DFT results

Si2GeO6 in C2, neutral Cu interstitial, 54-atom cell, from the pure elements by DFT (PBE) (remark: doubtful) => defect formation energy 4.05 eV